{"compound": "(110) Co1 Mn2 Ni1 surface", "space_group": "Fm-3m", "system": "slab: large", "method": "RPBE", "adsorption energy of H by RPBE [eV]": -0.67, "adsorption energy of N by RPBE [eV]": -0.95, "adsorption energy of H less that of N by RPBE [eV]": 0.29}
{"compound": "Bi2 Na7 Nb5 O21", "space_group": "R-3", "method": "DFT-HSE06", "calculated band gap [eV]": 3.2}
{"compound": "Y12Nb3MoO27N", "space_group": "P1", "method": "DFT-HSE06", "formation energy [eV per atom]": -3.3}
{"compound": "ordered MoGe0.75Si1.25", "space_group": "P4/nmm", "method": "DFT-r2SCAN", "net magnetic moment [μB per atom]": 0.0}